Calculated properties

rubidium barium plutonium oxide (Rb2BaPu3O12) (R-3m) was studied in r²SCAN, where its electron density-of-states effective mass equals 9.3 m_e, its electron effective density of states (Nc) at 300 K equals 7.1e+20 cm^-3, its CB1–CB2 separation within the CBM spin channel equals 0.01 eV, its hole effective mass mp* equals 14 m_e, its mdh* equals 8.9 m_e and its effective density of states in the valence band at 300 K equals 6.7e+20 cm^-3. yttrium silver silicide (Y2AgSi3) (Fmmm) was studied in r²SCAN, where its 4d-projected local density of states at the Fermi level per eV per yttrium atom equals 0.50, its 4d-projected local density of states at the Fermi level per eV per silver atom equals 0.045 and its 3p-projected local density of states at the Fermi level per eV per silicon atom equals 0.088. Within r²SCAN with spin–orbit coupling, C16H22STi (P-1) is found to have a spin-splitting energy ΔE (VB) of 0.00 meV, a spin-splitting coefficient αVB of 0.00 eV Å, an energy separation of the spin-split conduction bands of 0.00 meV and a linear spin-splitting coefficient of the conduction band of 0.00 eV Å. Within r²SCAN, intermetallic Au8Al (I4/mmm) is found to have a lightness in the CIE L*a*b* color space of 84, a colour parameter a* of 13, a b* (CIELAB color) of 16 and a CIELAB chroma C* of 21.